Task: estimate the PBEsol+SOC result for magnesium zinc copper nitride (MgZnCu2N) (space group No. 123).
Answer: theoretical band gap 0.00 eV

Task: estimate the r²SCAN+rVV10+SOC result for GeCl3F3Si (space group No. 12) (at 1 GPa).
Answer: theoretical band gap 5.35 eV